DFT results

NbSiP (space group P4/nmm) was studied in DFT-PBEsol, where its atomic volume equals 14.8 Å^3/atom. Ti4As5 (space group #87) was studied in DFT (LDA), where its atomic volume equals 17.4 Å^3/atom. Within DFT (r2SCAN), Ca3Se2Te (space group #164) (external pressure of 2 GPa) is found to have an atomic volume of 27.2 Å^3/atom. LuLi5F8 (space group #119) was studied in rMS-RPBEl, where its atomic volume equals 10.4 Å^3/atom.